formula  case  functional  remark  result
methylated amorphous SiO2 (a model of SiOCH), with 2.8 Si-CH3 and 1.4 OH per nm²  reaction O-[C3H9Si]* + AlHMe2 → O-AlHMe* + [C3H9Si]Me (AlHMe2 = hydridodimethylaluminium) at a full inhibitor layer of (dimethylamino)trimethylsilane (bound by SiMe3(NMe2) + H* → SiC3H9* + C2H7N; 0.7 per nm²), 1.45 nm² cell, gas at 10 Pa  transition-state theory on ωB97M-V//r2SCAN+rVV10  not checked against measurements; one patch of a glass that a learned potential made; the slab may have a lower form; with estimated vibrations  log10 of the net turnover frequency in s⁻¹ at 150 °C, neglecting competing reactions -9.1; log10 of the net turnover frequency in s⁻¹ at 250 °C, neglecting competing reactions -7.9; log10 of the net turnover frequency in s⁻¹ at 350 °C, neglecting competing reactions -7.0
clean copper (111) surface  reaction AlHMe2 → AlMe2* + H* (AlHMe2 = hydridodimethylaluminium) at a full inhibitor layer of butanethiol (bound by BuSH → C4H9S* + ½ H2; 6.1 per nm²), less one molecule per cell,, A = 1.48 nm², P = 10 Pa  transition-state theory on rev-vdW-DF2//r2SCAN+rVV10  not checked against measurements; assumes that the H is carried off; with estimated vibrations  log10 of the net turnover frequency in s⁻¹ at 150 °C, neglecting competing reactions 4.5; log10 of the net turnover frequency in s⁻¹ at 250 °C, neglecting competing reactions 4.5; log10 of the net turnover frequency in s⁻¹ at 350 °C, neglecting competing reactions 4.4
a-HfO2 with 6.7 F/nm²  reaction HfCl4 → HfCl3* + Cl* at a full inhibitor layer of aniline (bound by aniline → aniline*; 3.3 per nm²), A = 1.19 nm², P = 10 Pa  transition-state theory on optB88-vdW//r2SCAN+rVV10  not checked against measurements; a surface atom is drawn up, over an unknown barrier; from a constrained structure, not a true saddle; one patch of a glass that a learned potential made; the product can fall back, so it assumes a further step that takes 1 s; the slab has a lower form; the true top may be higher; with estimated vibrations  log10 of the net turnover frequency in s⁻¹ at 150 °C, neglecting competing reactions -7.3; log10 of the net turnover frequency in s⁻¹ at 250 °C, neglecting competing reactions -8.5; log10 of the net turnover frequency in s⁻¹ at 350 °C, neglecting competing reactions -9.4
Si(110), with one H on each top Si atom  reaction Si-H* + HfCp(NMe2)3 → Si-Hf(C5H5)(NMe2)2* + HNMe2 (HfCp(NMe2)3 = (cyclopentadienyl)tris(dimethylamido)hafnium), 1.25 nm² cell, gas at 10 Pa  transition-state theory on r2SCAN+rVV10  this method missed its lab check on sticking probabilities; a higher saddle may lie on the way  log10 of the net turnover frequency in s⁻¹ at 150 °C, neglecting competing reactions -4.4; log10 of the net turnover frequency in s⁻¹ at 250 °C, neglecting competing reactions -4.1; log10 of the net turnover frequency in s⁻¹ at 350 °C, neglecting competing reactions -3.9; log10 of the net turnover frequency in s⁻¹ at 450 °C, neglecting competing reactions -3.7
non-crystalline Al2O3 with 7.2 surface OH groups per square nanometer  reaction O-[C5H10F3Si]* + MoO2Cl2 → O-MoO2Cl* + [C5H10F3Si]Cl at a full inhibitor layer of (dimethylamino)dimethyl(3,3,3-trifluoropropyl)silane (bound by SiMe2(C2H4CF3)(NMe2) + H* → SiC5H10F3* + C2H7N; 1.8 per nm²), less one molecule per cell,, A = 1.11 nm², P = 10 Pa  transition-state theory on r2SCAN+rVV10  not checked against measurements; one patch of a glass that a learned potential made; the slab has a lower form; with estimated vibrations  log10 of the net turnover frequency in s⁻¹ at 250 °C, neglecting competing reactions -3.2; log10 of the net turnover frequency in s⁻¹ at 400 °C, neglecting competing reactions -1.8; log10 of the net turnover frequency in s⁻¹ at 550 °C, neglecting competing reactions -1.6
W(110), with half a layer of O in threefold hollows (2×1)  reaction [C4H9S]* + Hf(NMe2)4 → NMe2* + [C4H9S]Hf(NMe2)3 (Hf(NMe2)4 = tetrakis(dimethylamido)hafnium) at a full inhibitor layer of butanethiol (bound by BuSH → C4H9S* + ½ H2; 5.3 per nm²), 1.70 nm² cell, gas at 10 Pa  transition-state theory on rev-vdW-DF2//r2SCAN+rVV10  not checked against measurements; an inhibitor lifts off the surface, over an unknown barrier; from a constrained structure, not a true saddle; the final products' energy is unknown; with estimated vibrations  log10 of the net turnover frequency in s⁻¹ at 150 °C, neglecting competing reactions -76.8; log10 of the net turnover frequency in s⁻¹ at 250 °C, neglecting competing reactions -63.5; log10 of the net turnover frequency in s⁻¹ at 350 °C, neglecting competing reactions -54.4
clean ruthenium (0001) surface  reaction C4H7O2* → C4H7O* + O* at a full inhibitor layer of butanoic acid (bound by nPrCOOH → C4H7O2* + ½ H2; 6.3 per nm²), 1.57 nm² surface unit cell  transition-state theory on rev-vdW-DF2//r2SCAN+rVV10  r2SCAN+rVV10 missed its lab check on layers' densities and losses; faster ways of decomposing weren't searched; the product can fall back, so it assumes a further step that takes 1 s; the products may lie far above their lowest places; with estimated vibrations  log10 of the net turnover frequency in s⁻¹ at 150 °C, neglecting competing reactions -10.6; log10 of the net turnover frequency in s⁻¹ at 250 °C, neglecting competing reactions -8.6; log10 of the net turnover frequency in s⁻¹ at 350 °C, neglecting competing reactions -7.3; log10 of the net turnover frequency in s⁻¹ at 450 °C, neglecting competing reactions -6.3
TiN(111) with a full monolayer of O at the next-layer N lattice sites and 1/3 ML H bonded to O  reaction O-H* + Hf(MeCp)2Me(OMe) → O-Hf(MeCp)2(OMe)* + CH4 (Hf(MeCp)2Me(OMe) = methoxo(methyl)bis(methylcyclopentadienyl)hafnium), A = 1.62 nm², P = 10 Pa  transition-state theory on rev-vdW-DF2//r2SCAN+rVV10  this method missed its lab check on sticking probabilities; a lower path may exist  log10 of the net turnover frequency in s⁻¹ at 150 °C, neglecting competing reactions -1.8; log10 of the net turnover frequency in s⁻¹ at 250 °C, neglecting competing reactions -2.2; log10 of the net turnover frequency in s⁻¹ at 350 °C, neglecting competing reactions -2.4; log10 of the net turnover frequency in s⁻¹ at 450 °C, neglecting competing reactions -2.5